{"compound": "NaCu2", "space_group": "Fd-3m", "method": "HISS", "Poisson's ratio (Hill)": 0.268, "polycrystalline P-wave velocity [km/s]": 4.230, "speed of sound (shear waves, polycrystal) [km/s]": 2.380, "θ_D from the mean sound velocity [K]": 311.7}
{"compound": "CdLaYAl", "space_group": "F-43m", "method": "DFT (PBEsol)", "E_form [eV atom⁻¹]": -0.35}
{"compound": "calcium pyrovanadate", "space_group": "P1̄", "system": "biaxial ε_∥ = +1%, (001) plane", "method": "SevenNet-l3i5 (machine-learned potential)", "elastic strain energy [meV atom⁻¹]": 1.229, "mean in-plane stress (negative in compression) [GPa]": 1.411}
{"compound": "MgHg₂ZnS₄", "space_group": "P3m1", "method": "DFT (PBEsol)", "computed E_g [eV]": 0.38}
{"compound": "Ti2Au3", "space_group": "P4/nmm", "method": "DFT-LDA", "total magnetic moment per atom [μB per atom]": 0.04}
{"compound": "LaRuIrGa₂", "space_group": "I4̄m2", "method": "BLYP", "DOS near E_F (about ±0.2 eV) [states/eV per atom]": 0.402}
{"compound": "Ba₂SrB₂O₆", "space_group": "C2/m", "method": "HSE06+BSE", "E_B of the lowest-lying direct exciton [eV]": 0.791, "n at 589 nm including e–h interaction": 1.842}
{"compound": "VFeCoSn", "space_group": "F4̄3m", "method": "r²SCAN-L", "total magnetic moment per atom [μB per atom]": 0.50}